AgAlO2 (Pna21), (010) surface, 6.9 Å film by DFT (PBEsol) -> E$_{vac}$ − E$_{CBM}$ 5.05 eV
Fe$_{2}$PtNi$_{9}$ (P-3m1, trigonal) by DFT (PBE) -> a 5.073 Å, cell parameter along the c axis 6.195 Å, mass density 10.04 g/cm3, mean NN distance 2.494 Å, shortest nearest-neighbor distance 2.473 Å